Formula & Space group & Method & Result \\
\hline
rhombohedral CrPbS2 & R-3m & HSE06 & electronic density of states near the Fermi level (within about 0.2 eV) 0.229 states/eV per atom; electron spin polarization in an energy window around E_F 45.47 %; largest local magnetic moment (spin contribution) 2.958 μB \\
hexagonal IrNiV & P6_3/mmc & mBEEF & electronic density of states near the Fermi level (within about 0.2 eV) 0.978 states/eV per atom \\